1. bond scission of adsorbed CH3NHC that gives CH2NHC* and H* on ruthenium (10-11): harmonic transition-state theory on RPBE//rev-vdW-DF2 lg(k_fwd/s⁻¹) at 200 °C 4.4, lg(k_fwd/s⁻¹) at 300 °C 5.8, lg(k_fwd/s⁻¹) at 400 °C 6.9, base-10 logarithm of the per-site reverse rate constant in s⁻¹ at 300 °C and unit coverages 7.7
2. surface reaction NH3(ads) → NH2(ads) + H(ads) on Ir(111) precovered with 1.2 ethylcyclopentadienyl groups per nm², slab area 1.61 × 10⁻¹⁴ cm² per cell: harmonic transition-state theory on optB88-vdW//rev-vdW-DF2 (remark: the same calculation in rev-vdW-DF2 missed its lab check on clean surfaces' barriers) lg(k_fwd/s⁻¹) at 200 °C 1.9, lg(k_fwd/s⁻¹) at 300 °C 3.7, lg(k_fwd/s⁻¹) at 400 °C 5.1, base-10 logarithm of the per-site reverse rate constant in s⁻¹ at 300 °C and unit coverages 7.5
3. bond scission of adsorbed Al(CH3)2Cl that gives Al(CH3)2* and Cl* on molybdenum (111): harmonic transition-state theory on RPBE//rev-vdW-DF2 lg(k_fwd/s⁻¹) at 200 °C 8.6, lg(k_fwd/s⁻¹) at 300 °C 9.2, lg(k_fwd/s⁻¹) at 400 °C 9.7, base-10 logarithm of the per-site reverse rate constant in s⁻¹ at 300 °C and unit coverages 8.3, log10 of the reactive sticking coefficient at 300 °C 0.0
4. the reaction cyclo[CH2CH2CH2CH2CHCH]* → cyclo[CH2CH2CH2CHCHCH]* + H* on Ru/Si-terminated CsCl-type RuSi(110): harmonic transition-state theory on rev-vdW-DF2 (remark: this method missed its lab check on barriers) lg(k_fwd/s⁻¹) at 200 °C 5.0, lg(k_fwd/s⁻¹) at 300 °C 6.3, lg(k_fwd/s⁻¹) at 400 °C 7.3, base-10 logarithm of the per-site reverse rate constant in s⁻¹ at 300 °C and unit coverages 8.0, log10 of the reactive sticking coefficient at 300 °C -3.1